Simulation summary

Crystal  Space group  Case  Method  Mean atomic volume [Å³ per atom]
ZnGeSe₂  No. 156  -  r2SCAN+rVV10  23.2
vanadium chromium boride VCrB₂  No. 38  under 10 GPa  hybrid DFT (HSE06)  8.2